DFT results

| Compound | Symmetry | System | Method | Remark | Formation energy [eV/atom] |
|---|---|---|---|---|---|
| Ca1 P1 Zn1 | #12 | - | PET-OMat-S (machine-learned potential) | - | -0.8 |
| Ag1 Cd1 Na1 Se2 | #156 | - | DFT-PBEsol | - | -0.6 |
| W4B3C3 | Amm2 | 1 + 1 superlattice | r²SCAN+SOC | doubtful: it includes the strain energy of another functional's geometry | 0.3 |
| Cd2 S1 Se4 Te1 | #12 | periodic 1/1 multilayer | DFT (r2SCAN) | - | -0.2 |
| NiPtGe4 | P2/m | 1 + 1 superlattice | DFT (r2SCAN) | - | -0.2 |
| NaCuMnSe2 | P3m1 | - | SCAN | doubtful: it includes the strain energy of another functional's geometry | -0.8 |
| Ge1 Sn1 Y2 | #12 | periodic 2/2 multilayer | PET-MAD-S 1.6 (machine-learned potential) | - | -0.9 |
| Fe1 Ir1 La2 Pd2 Sb4 | #99 | periodic 1/1 multilayer | LAK | doubtful: it includes the strain energy of another functional's geometry | -0.6 |
| B3 Mo1 V1 | #38 | periodic 1/1 multilayer | hybrid DFT (HSE06) | - | -0.7 |
| Nb2RuPt3 | R-3m | - | PET-OMat-S (machine-learned potential) | - | -0.2 |
| Cd1 Mg1 Se1 Te1 | #8 | periodic 4/4 multilayer | DFT (r2SCAN) | - | -0.8 |
| Y2PdPb | P21/m | - | DFT-PBEsol | - | -0.7 |